We ran HSE on a Be-for-Sn substitution in hexagonal Cu₃Sn [P6₃/mmc, no. 194] (substitution level 1/6) and found that its electronic DOS in a window of about ±0.4 eV centered on the Fermi energy is 0.231 states/eV per atom.

When a Zn-for-Ni substitution in beta1-trinickel silicide (substitution level 1/24) is calculated with HSE, the electronic DOS in a window of about ±0.4 eV centered on the Fermi energy is 0.228 states/eV per atom.

When a Zr-for-Pd substitution in L12 FePd₃ (substitution level 1/24) is calculated with r²SCAN, the electronic DOS in a window of about ±0.4 eV centered on the Fermi energy is 0.704 states/eV per atom, the spin polarisation near the Fermi level is -47.52 %, the total magnetic moment per cell is 33.37 μB and the largest local magnetic moment (spin contribution) is 3.596 μB.

We ran r²SCAN on Hf3ZrC2N2 [P4mm] (remark: doubtful) and found that its electronic DOS in a window of about ±0.4 eV centered on the Fermi energy is 0.178 states/eV per atom.

We ran r²SCAN on monoclinic HfNb₂Ga₃ [P2/m, no. 10] and found that its electronic DOS in a window of about ±0.4 eV centered on the Fermi energy is 0.426 states/eV per atom.

When tetragonal HfTiCo₂Cu₂Al₂ [P4̄m2, no. 115] is calculated with GGA-PBEsol, the electronic DOS in a window of about ±0.4 eV centered on the Fermi energy is 0.709 states/eV per atom.

We ran GGA-PBEsol on Al substituting for As in PtPd5As [P4/mmm] (1 in 4) and found that its electronic DOS in a window of about ±0.4 eV centered on the Fermi energy is 0.887 states/eV per atom.

We ran r²SCAN on rhombohedral Ca₂Pd₃Ag [R3̄m, no. 166] and found that its electronic DOS in a window of about ±0.4 eV centered on the Fermi energy is 0.385 states/eV per atom.

When hexagonal PdPtAg₇ [P6̄, no. 174] is calculated with vdW-DF3-opt1, the electronic DOS in a window of about ±0.4 eV centered on the Fermi energy is 0.348 states/eV per atom.

We ran DFT-LDA on a Pb-for-Nb substitution (5-fold site) in tetragonal BaNb₄O₆ [P4/mmm, no. 123] (25% Pb-doped) and found that its electronic DOS in a window of about ±0.4 eV centered on the Fermi energy is 0.164 states/eV per atom.

We ran mBEEF on Ga substituting for Zn (site 1 of 2) in Au10Zn2Bi [P-1] (1 in 4) and found that its electronic DOS in a window of about ±0.4 eV centered on the Fermi energy is 0.325 states/eV per atom.

When a Pd-for-Rh substitution in tetragonal RhIn₂ [P4/mmm, no. 123] (substitution level 1/8) is calculated with r2SCAN+rVV10, the electronic DOS in a window of about ±0.4 eV centered on the Fermi energy is 0.458 states/eV per atom.

We ran r²SCAN on trigonal Ta₃Nb₅N₈ [P3m1, no. 156] and found that its electronic DOS in a window of about ±0.4 eV centered on the Fermi energy is 0.097 states/eV per atom.

When Hf9Zr13Ta2N24 [P31m] (close pair) is calculated with GGA-PBEsol, the electronic DOS in a window of about ±0.4 eV centered on the Fermi energy is 0.267 states/eV per atom.

We ran HSE on orthorhombic La₂AlSi [Pmc2₁, no. 26] and found that its electronic DOS in a window of about ±0.4 eV centered on the Fermi energy is 0.710 states/eV per atom.

We ran vdW-DF3-opt1 on a neutral Co-on-Cu antisite (next to 3 Al, 2 Co, 2 Cu and 2 Ti) in Ti2CoCu3Al2 [Pm] (32-atom cell) and found that its electronic DOS in a window of about ±0.4 eV centered on the Fermi energy is 0.726 states/eV per atom.

When a neutral Ti vacancy (11-fold site) in Ti3Bi [C2] (32-atom cell) is calculated with r2SCAN+D3(BJ)-ATM, the electronic DOS in a window of about ±0.4 eV centered on the Fermi energy is 1.041 states/eV per atom.

When rhombohedral MgMoF₆ [R3̄, no. 148] is calculated with GGA-PBEsol (remark: doubtful: the average over energy may be far from the value at the Fermi level itself, and can even change the other way), the electronic DOS in a window of about ±0.4 eV centered on the Fermi energy is 0.503 states/eV per atom.

We ran r²SCAN on a Zn-for-Ge substitution in full-Heusler FeCo₂Ge (substitution level 1/8) and found that its electronic DOS in a window of about ±0.4 eV centered on the Fermi energy is 0.203 states/eV per atom, its spin polarisation near the Fermi level is 57.72 %, its total magnetic moment per cell is 46 μB and its largest local magnetic moment (spin contribution) is 3.092 μB.

When a neutral Mg vacancy in Mg2ZrPt9 [P4/mmm] (24-atom cell) is calculated with DFT-LDA, the electronic DOS in a window of about ±0.4 eV centered on the Fermi energy is 0.793 states/eV per atom.

When monoclinic Y₃ScGa₂Se₆ [Cm, no. 8] is calculated with GGA-PBEsol, the electronic DOS in a window of about ±0.4 eV centered on the Fermi energy is 0.477 states/eV per atom, the Voigt–Reuss–Hill shear modulus is 31.05 GPa, the VRH-averaged elastic modulus E is 78.35 GPa, the highest Γ-point phonon frequency of the simulation cell is 221.4 cm⁻¹, the alloy formation enthalpy from the R3m parent compounds YScSe₂ and YGaSe₂ is 17.60 meV/atom and the VRH Poisson's ratio is 0.262.

We ran HSE on a neutral Ca monovacancy in hexagonal CaPtGa [P6̄m2, no. 187] (36-atom supercell) and found that its electronic DOS in a window of about ±0.4 eV centered on the Fermi energy is 0.446 states/eV per atom.

When neutral Co on the Ru site (next to 3 Co and 9 Ru) in hexagonal Ru₃Co [P6̄m2, no. 187] (36-atom supercell) is calculated with r²SCAN, the electronic DOS in a window of about ±0.4 eV centered on the Fermi energy is 0.887 states/eV per atom, the spin polarisation near the Fermi level is -12.50 %, the total magnetic moment per cell is 15.8 μB and the largest local magnetic moment (spin contribution) is 1.865 μB.

When a Pt-for-Au substitution (site 1 of 3) in rhombohedral AuSnSb [R3, no. 146] (substitution level 1/12) is calculated with r²SCAN, the electronic DOS in a window of about ±0.4 eV centered on the Fermi energy is 0.454 states/eV per atom.